{"compound": "amorphous Ga-Zn-O with Ga:Zn = 1:5", "system": "Zn atom (bonded to 3 O and 1 H; to 4 O without the defect; 1.68 Å from the defect) at an O vacancy holding one H (charge +1; as H on metal; the missing O was bonded to 1 Ga and 2 Zn; nearest metals Zn at 1.7 Å, Zn at 1.8 Å, Ga at 2.9 Å, Zn at 3.0 Å and Zn at 3.5 Å)", "method": "DFT (r2SCAN)", "remark": "such values missed their lab check; a learned potential made the glass", "⁶⁷Zn C_Q [MHz]": 48.6, "asymmetry parameter η of the electric field gradient tensor": 0.07}